First-principles data

Ta6Cr5Mn [Immm, orthorhombic], (001)-oriented surface, 6.5 Å film by HISS => work function 4.63 eV